Simulation summary

a fourfold-coordinated vacancy adjacent to one Sn dopant in polar HfO2 at Δμ(O) = −2 eV was studied in VASP (PBEsol, Makov-Payne), where its adiabatic detrapping energy of the first captured electron equals 2.33 eV, its optical depth of the first trapped electron equals 3.61 eV and its U parameter of the defect centre equals -0.445 eV.